Formula  Theory  Remark  Result
an O vacancy holding one H in amorphous In-Sn oxide (In:Sn = 1:1)  HSE06  a learned potential made the glass; not checked against measurements; leaves out levels buried in the valence band; some of its traps are shallow in r2SCAN, and may ionise in a larger cell  site-to-site spread (SD) of the occupied defect Kohn-Sham eigenvalue, charge state -1 0.30 eV
an O vacancy holding one H in amorphous In-Ge oxide (In:Ge = 5:1)  HSE06  a learned potential made the glass; not checked against measurements; leaves out levels buried in the valence band; some of its traps are shallow in r2SCAN, and may ionise in a larger cell  site-to-site spread (SD) of the occupied defect Kohn-Sham eigenvalue, charge state -1 0.38 eV
V_O in amorphous In-Y-O (In:Y = 5:1 at. ratio)  HSE06  a learned potential made the glass; probably too shallow; leaves out levels buried in the valence band; some of its traps are shallow in r2SCAN, and may ionise in a larger cell  site-to-site spread (SD) of the occupied defect Kohn-Sham eigenvalue, charge state 0 0.28 eV
V_O defect in amorphous In-Ga-Zn oxide, In/Ga/Zn = 5/1/3  r2SCAN  a learned potential made the glass; probably too shallow; leaves out levels buried in the valence band; some of its traps are shallow in r2SCAN, and may ionise in a larger cell  site-to-site spread (SD) of the occupied defect Kohn-Sham eigenvalue, charge state 0 0.24 eV
O vacancy capturing one H in amorphous In-Ga-O (In:Ga = 1:2)  HISS  a learned potential made the glass; not checked against measurements; leaves out levels buried in the valence band; some of its traps are shallow in r2SCAN, and may ionise in a larger cell  site-to-site spread (SD) of the occupied defect Kohn-Sham eigenvalue, charge state -1 0.42 eV